Calculated properties

## baddeleyite-type hafnium oxide, F_O–Ti_Hf center, charge -1, spin 1, on the O site with 3 Hf at a mean 2.08 Å, about C1 symmetry, nucleus: Hf with 7 O at 2.06 to 2.25 Å, 4.0 Å from the atom with the most spin
DFT-HSE06 results
remark: hardly checked against measurements for such a metal; the isotropic part lacks core polarization
¹⁷⁷Hf A-tensor eigenvalue of smallest magnitude: 2.29 MHz
¹⁷⁷Hf principal hyperfine coupling constant (middle by magnitude): 2.35 MHz
principal component of A(¹⁷⁷Hf) with the largest absolute value: 2.94 MHz

## quartz (silica) (P3221), Hf_Si–Sn_Si center, charge +1, spin 1/2, about C1 symmetry, nucleus: Hf with 6 O at 1.89 to 2.76 Å, part of the defect, 2.28 Å from the atom with the most spin
DFT-HSE06 results
remark: the isotropic part lacks core polarization
¹⁷⁷Hf A-tensor eigenvalue of smallest magnitude: -19.9 MHz
¹⁷⁷Hf principal hyperfine coupling constant (middle by magnitude): -20.1 MHz
principal component of A(¹⁷⁷Hf) with the largest absolute value: -21.1 MHz